The (11-20) facet of Ta-Mo compound TaMo6 in #148 (5.9 Å thick film) was studied in r2SCAN+SOC (remark: doubtful: it includes the strain energy of another functional's geometry), where its surface energy equals 3.3 J/m2.
The (11-20) surface of Co3Al in P-6m2 (3.8 Å film) was studied in WC (remark: doubtful: it includes the strain energy of another functional's geometry), where its surface energy equals 2.9 J/m2.
The (010) facet of chromium gallium antimonide CrGa2Sb2 in #72 (5.8 Å thick film) was studied in HSE06 (remark: doubtful: it includes the strain energy of another functional's geometry), where its surface energy equals 0.2 J/m2.
Within HSE06, the (110) facet of Ca-Mg-Cu compound CaMgCu in #14 (8.3 Å thick film) (remark: doubtful: it includes the strain energy of another functional's geometry) is found to have a surface energy of 0.8 J/m2.
Within r2SCAN, the (100) surface of CsNa2CuS2 in I4/mmm (4.9 Å film) (remark: doubtful: it includes the strain energy of another functional's geometry) is found to have a surface energy of 0.3 J/m2.
The (110) surface of Mg5HfAg4 in P4/mmm (4.5 Å film) was studied in HSE06 (remark: doubtful: it includes the strain energy of another functional's geometry), where its surface energy equals 1.0 J/m2.
The (010) facet of Cu-In compound CuIn3 in #11 (7.9 Å thick film) was studied in HSEsol (remark: doubtful: it includes the strain energy of another functional's geometry), where its surface energy equals 0.8 J/m2.
Ga2GeBi(110) surface in #122 (10.6 Å thick film) was studied in PBEsol, where its surface energy equals 0.5 J/m2.
BPSe4(100) surface in #82 (5.6 Å thick film) was studied in PBEsol, where its surface energy equals 0.3 J/m2.
The (001) facet of chromium tin sulfide Cr4SnS8 in #216 (10.0 Å thick film) was studied in HSE06 (remark: doubtful: it includes the strain energy of another functional's geometry), where its surface energy equals 0.3 J/m2.
The (010) facet of vanadium carbide V3C2 in #63 (4.6 Å thick film) was studied in PBEsol, where its surface energy equals 4.0 J/m2.
The (010) surface of Zr6FeCo5 in Cmmm (13.3 Å film) was studied in EAM (force field), where its surface energy equals 2.0 J/m2.